DFT results

crystal, symmetry, system, functional, remark, result
H/Si(111) (initially one H atop each surface Si) with 2.6 × 10¹⁴ cm⁻² of added HF, -, "recoil ejection of Si2HF3 from the surface, whole Si2HF3 group kicked along the outward surface normal, 2 Si–Si bonds to the surface, group's Si atom 2.96 Å below the topmost atom, 1.15 nm² cell, 0 K", r²SCAN, -, ⟨d(Si-Si)⟩ to the surface before the kick 2.33 Å; Si-Si bond length within the group (before the kick) 2.32 Å; Si-H bond length within the group before the kick 1.47 Å; mean Si-F bond length within the group before the kick 1.59 Å; group Bader charge q_Bader before recoil -0.18 e
m-ZrO2(-111) fluorinated to 18.0 F per nm², -, "ligand transfer F* + SiCl4 → Cl* + SiFCl3, which hands Cl to a top Zr atom (originally bonded to 5 F and 3 O; already with 1 Cl in place of as many F), A = 1.33 nm² per surface cell", HSE06-D3(BJ)//r2SCAN+rVV10, "r2SCAN+rVV10 missed its lab check on barriers; a higher saddle may lie on the way; the starting surface has a lower form; the surface is metastable, as it has a lower form", reaction barrier with respect to the adsorbed reactant 1.19 eV; energy of the transition state relative to the isolated reactants 0.59 eV; reverse reaction barrier with the products still adsorbed 0.58 eV
bare Cu(111) surface, -, "surface Cu atom (bonded to 9 Cu, and to Al of the adsorbate; level with the adsorbate-free surface's top heavy atom) beside intact adsorbed AlH3(NMe3), adsorbed at a surface density of 1.14 × 10¹⁴ per cm²", r2SCAN ΔSCF on r2SCAN+rVV10 geometries, "its lab check passed, but had no case like this; at best metastable, as a reacted form is lower", "binding energy of the Cu 2p3/2 photoemission line (zero at the Fermi level, calibrated using one measured line) 932.72 eV; XPS chemical shift of Cu 2p3/2 from the substrate component -0.09 eV; initial-state part of BE(Cu 2p3/2) − BE(substrate Cu 2p3/2) -0.21 eV; final-state relaxation term in BE(Cu 2p3/2) − BE(substrate Cu 2p3/2) 0.12 eV"
α-cristobalite SiO2(101) with a single-silanol density of 4.9 nm⁻², -, "band of the O-H stretch of weakly hydrogen-bonded OH bonded to In and Si (one mode per cell) at the reacting site after the step O-SiMe3* + InMe3 → O-InMe2* + SiMe4 (earlier: SiMe3(NMe2) binds at O-H and loses NMe2 as HNMe2), A_cell = 1.6 nm²", r2SCAN+rVV10, the product may have lower forms, average length of the stretching bonds 0.973 Å; Cartesian interatomic force constant along the bond 44.9 eV/Å²; H···O hydrogen-bond length 2.22 Å
Al_Si at a Si dangling-bond site backed by three C atoms near the SiO2/4H-SiC{0001} interface, -, "0.8 Å deep in 4H-SiC, interface 1, Si-face (0001) 4H-SiC/SiO2", HISS, one site in one model; one charge is only metastable; the same calculation in HSE06 missed its lab check, Fermi level above the 4H-SiC VBM at which charge states 0 and -1 have equal formation energy 4.05 eV
zinc-blende InP, F-43m, "S on P's site next to interstitial H, charge 0, C3v symmetry, local vibrational mode: the 2nd highest of 4 found about its light atoms, a bend or wag of H across its bond to In, 2-fold degenerate", r²SCAN, the structure may be metastable in r2SCAN, change in harmonic wavenumber upon deuteration at the defect's H site -195.9 1/cm; H/D wavenumber ratio in the harmonic approximation on deuteration of the defect 1.385
polar o-phase (Pca21) HfO2 containing uncompensated O vacancies at a site concentration of 3.12%, -, "epitaxially matched to polar-phase (111) at +2% in-plane biaxial strain, oriented to minimize its own energy, Hf32O62 cell", r²SCAN, not checked against measurements, ΔE relative to the polar Pca2_1 film 0.0 meV per formula unit
Be-substituted rocksalt CaO (8 Be_Ca per 16-f.u. cell), -, "single stress-free SQS cell, P1, axes a_pc ≤ b_pc ≤ c_pc", LDA, not checked against measurements; the rock-salt cell is probably only metastable; the rock-salt cell is partly reconstructed; includes local shifts around the defects, mean Ca polar displacement along the a axis 0.147 Å; average polar shift of Ca in the b direction 0.082 Å; site-averaged Ca polar displacement δ_c 0.178 Å; ionic polarization P_ion (nominal charges) 46.6 μC cm⁻²